Calculated properties

* CsK4CuO2Se (P4/mmm, #123): r2SCAN+D3(BJ)-ATM formation energy -1.24 eV/atom
* BaSrAlGa3O8 (P3): rMS-RPBEl formation energy -2.32 eV/atom
* Hf2MoVN2 (Pm, #6): rMS-RPBEl (remark: doubtful: it includes the strain energy of another functional's geometry) formation energy -0.82 eV/atom
* TiAs2O6H2 (P-3, #147): HSE06+D3(BJ) formation energy -1.47 eV/atom
* BaLaCu2Ge2 (P4mm, #99): LDA (remark: doubtful: it includes the strain energy of another functional's geometry) formation energy -0.46 eV/atom
* Sn5STe4 (R-3m, #166): LDA (remark: doubtful: it includes the strain energy of another functional's geometry) formation energy -0.26 eV/atom
* MgBeSi2As4 (I-4): PBEsol formation energy -0.20 eV/atom
* La3BiO6 (R-3, #148): PBEsol+D3 (remark: doubtful: it includes the strain energy of another functional's geometry) formation energy -2.96 eV/atom
* LaCo2Al (R-3m, #166): PBEsol (remark: doubtful: it relaxed to a cell whose proportions differ from the given one's by over 8%) formation energy -0.26 eV/atom
* La6InPb3 (Pmm2, #25): HSE06 (remark: doubtful: it relaxed to a cell whose proportions differ from the given one's by over 8%) formation energy -0.64 eV/atom
* Ni6TaSb (Cmmm, #65): HSE06 formation energy -0.21 eV/atom
* GdSnC (P4/nmm, #129): PBEsol formation energy 0.24 eV/atom
* CuHg2AlS4 (I-4, #82): r2SCAN+D3(BJ)-ATM formation energy -0.65 eV/atom
* Ta2AgPdAl2 (C2/m, #12): SevenNet-l3i5 (machine-learned potential) formation energy -0.25 eV/atom
* Ti4AgZn (P4/mmm): PBEsol formation energy -0.13 eV/atom
* In5GaAs3P3 (P3m1): LDA (remark: doubtful: it includes the strain energy of another functional's geometry) formation energy -0.21 eV/atom
* LiLuSeTe (P3m1): PBEsol formation energy -1.41 eV/atom
* ScF3 (R-3c): PET-MAD-S 1.6 (machine-learned potential) formation energy -4.28 eV/atom [experiment: ScF3 (Pm-3m): formation enthalpy = -389.4 kcal/mol (298 K)]
* Cs2Na2OAt2 (I4/mmm, #139): HSE06 formation energy -1.38 eV/atom
* Ti2AlAg (P4/mmm, #123): MS2 (remark: doubtful: it includes the strain energy of another functional's geometry) formation energy -0.19 eV/atom
* BaMgAu (P4/nmm, #129): WC (remark: doubtful: it relaxed to a cell whose proportions differ from the given one's by over 8%) formation energy -0.54 eV/atom
* Sc7InN8 (I4/mmm): HSE06 formation energy -1.78 eV/atom
* In3P2Sb (Cm): rVV10 (remark: doubtful: it includes the strain energy of another functional's geometry) formation energy -0.11 eV/atom
* CaZrZnGa (F-43m, #216): LDA formation energy -0.27 eV/atom
* InAlS3 (R32, #155): PBEsol formation energy -0.83 eV/atom
* CoAl5 (I4/mcm): PBEsol formation energy -0.27 eV/atom
* Cd5S2SeTe2 (R3m, #160): PBEsol formation energy -0.49 eV/atom
* Zn3SiGe2P6 (C2): vdW-DF3-opt2 formation energy -0.22 eV/atom
* Sn3NO4F3 (R3): PBEsol formation energy -1.36 eV/atom
* Ba4SbTe2I (I4/mmm): SevenNet-l3i5 (machine-learned potential) formation energy -1.63 eV/atom
* BaScHg2Al2 (P-3m1, #164): BEEF-vdW formation energy -0.25 eV/atom
* Pd2PtSe6 (R-3): rVV10 formation energy -0.29 eV/atom